Calculated properties

formula & space group & method & remark & ΔH$_{f}$ [eV per atom] \\
\hline
Ag2Au2AsP3O8 & Pm & r2SCAN+D3(BJ) & - & -1.09 \\
Ba$_{4}$TeSe$_{3}$ & No. 229 & MS-PBEl & - & -1.88 \\
Zr4TiO5 & C2/m & GGA-PBEsol & - & -2.62 \\
Sc$_{5}$PSe$_{4}$ & No. 87 & PET-OMAD-S (machine-learned potential) & - & -1.72 \\
CaScHf$_{2}$N$_{4}$ & No. 74 & r²SCAN & - & -1.94 \\
Ti7VSi8 & Pmmm & optB86b-vdW & doubtful: it includes the strain energy of another functional's geometry & -0.51 \\
Pb$_{5}$SSe$_{3}$Te & No. 107 & TPSS & doubtful: it includes the strain energy of another functional's geometry & -0.53 \\
Ta3Ir3RuAl & I4/mmm & r²SCAN & - & -0.70 \\